First-principles data

| Crystal | Space group | Functional | G_VRH [GPa] | Hill Young's modulus E_H [GPa] | Elastic stiffness coefficient c11 [GPa] | Elastic stiffness coefficient c12 [GPa] | Elastic stiffness coefficient c44 [GPa] | ν (Hill average) |
|---|---|---|---|---|---|---|---|---|
| cubic Ta2NaRbO6 | No. 225 | MACE-MPA-0+D3(BJ) (machine-learned potential) | 115.8 | 288.4 | 401.8 | 81.51 | 93.06 | 0.245 |